{"formula": "wurtzite aluminum nitride", "sg": "P63mc, No. 186", "case": "hydrogen–boron complex (H_i–B_Al), charge 0, spin 1/2, about Cs symmetry, nucleus: Al with 4 N at 1.88 to 1.92 Å and 1 B at 2.46 Å, 2.46 Å from the atom with the most spin, mean of 2 alike", "xc": "PBEsol on HSE06 geometries", "remark": "this charge is never the stable one", "²⁷Al CQ [MHz]": -2.14, "Voronoi spin population of the atom [electrons]": 0.059}